* tetragonal Y2Cu4AlGe3 (P-4m2): r²SCAN elastic constant (C11) 190 GPa, elastic constant (C12) 45.9 GPa, elastic constant (C13) 90.8 GPa, elastic constant (C33) 162 GPa, elastic constant (C44) 66.5 GPa, elastic constant (C66) 61.4 GPa
* rhombohedral AcCr3(BO3)4 (R32): r2SCAN+U electrons per atom (filled shells, Cr 3d) 4.0, band centre from the valence band top (filled shells, Cr 3d) -2.07 eV, electrons per atom (filled shells, Ac 6d) 1.0, band centre from the valence band top (filled shells, Ac 6d) -3.82 eV, electrons per atom (filled shells, Ac 5f) 0.4, band centre from the valence band top (filled shells, Ac 5f) -3.38 eV
* Mg14MnVO16 (Pmmm): r2SCAN+U quadrupole coupling size (V) 1.78 MHz, highest NQR line (V) 0.357 MHz
* tetragonal Hf3Po2 (I4/mmm): r2SCAN+rVV10 mean Bader basin volume (Hf) 19.6 Å³, mean Bader basin volume (Po) 36.6 Å³